Calculated properties

formula & case & theory & remark & result \\
\hline
the reaction Al(CH3)3F* → Al(CH3)2F* + CH3* on Al/Ru-terminated RuAl(110) & - & harmonic transition-state theory on optB88-vdW//rev-vdW-DF2 & the same calculation in rev-vdW-DF2 missed its lab check on barriers; a bond is so stretched that an adsorbate may be little more than its pieces & base-10 logarithm of the forward reaction rate constant in s⁻¹ at 200 °C 12.3; base-10 logarithm of the forward reaction rate constant in s⁻¹ at 300 °C 12.5; base-10 logarithm of the forward reaction rate constant in s⁻¹ at 400 °C 12.6 \\
reaction Rh(acac)(CO)2* → Rh(CH3C(O)CHC(CH2)O)(CO)2* + H* on Rh(211) precovered with 7.9 NH per nm² & 1.78 nm² cell, acac: acetylacetonate & harmonic transition-state theory on rev-vdW-DF2 & this method missed its lab check on clean surfaces' barriers; may be too fast, as any rise to the separated fragments isn't counted & base-10 logarithm of the forward reaction rate constant in s⁻¹ at 200 °C -1.9; base-10 logarithm of the forward reaction rate constant in s⁻¹ at 300 °C 0.5; base-10 logarithm of the forward reaction rate constant in s⁻¹ at 400 °C 2.2; log10 of the reactive sticking coefficient at 300 °C, neglecting site blocking by the layer -2.4 \\
COOH(a) → CO2(a) + H(a) on the Al-terminated (100) face of NiAl & - & harmonic transition-state theory on rev-vdW-DF2 & this method missed its lab check on barriers & base-10 logarithm of the forward reaction rate constant in s⁻¹ at 200 °C 6.3; base-10 logarithm of the forward reaction rate constant in s⁻¹ at 300 °C 7.4; base-10 logarithm of the forward reaction rate constant in s⁻¹ at 400 °C 8.2; log10(k_rev/s⁻¹) at 300 °C, per site at unit coverages -2.5 \\
the reaction Ru(dmpd)* → Ru* + dmpd* on Ru(10-15) precovered with 13.3 O per nm² & 1.35 nm² cell, dmpd: 2,4-dimethylpentadienyl & harmonic transition-state theory on optB88-vdW//rev-vdW-DF2 & the same calculation in rev-vdW-DF2 missed its lab check on clean surfaces' barriers; the surface itself rearranges; the layer rearranges into a higher form than its reference, and a lower one may exist; the search may have missed a lower arrangement of the layer; only an estimate, as no saddle converged & base-10 logarithm of the forward reaction rate constant in s⁻¹ at 200 °C -18.5; base-10 logarithm of the forward reaction rate constant in s⁻¹ at 300 °C -13.0; base-10 logarithm of the forward reaction rate constant in s⁻¹ at 400 °C -9.1 \\